Simulation summary

Crystal; Space group; Case; Functional; Calculated band gap [eV]
BiHfSrKO6; F-43m; +0.75% equibiaxial strain in (001); HSE06@PBE; 3.2
ordered Zr0.5Ti0.5Te2; Cmc2_1; -; vdW-DF-C09; 0.0